First-principles data

Formula	Space group	System	Method	Remark	Strain energy per atom [meV per atom]	avg. in-plane stress (+ = tension) [GPa]
rhombohedral Ti4C3	R-3m	+1.5% biaxial strain parallel to (10-10)	GFN1-xTB (tight binding)	doubtful: it relaxed to a cell whose proportions differ from the given one's by over 8%	1.739	1.557
rhombohedral InGa2AlO6	R3	-0.5% biaxial strain parallel to (0001)	PBE	-	0.812	-2.165
monoclinic Co2Ni2GeSi3	Pm	-1.5% biaxial strain parallel to (001)	SevenNet-0 (machine-learned potential)	-	2.848	-2.440
hexagonal Mg2CeCu9	P6_3/mmc	-2% biaxial strain parallel to (11-20)	MACE-MPA-0 (machine-learned potential)	-	6.071	-3.305